* formation of SiHF(OH)(SiH₃) and H₂ from SiH₂F(SiH₃) and H₂O in aqueous solution, in pure water, 1 M undissociated molecules, continuum solvation only: ωB97M-V/C-PCM//B3LYP-D4 (remark: checked against only a few measurements) Gibbs energy of reaction at 25 °C -88.4 kJ/mol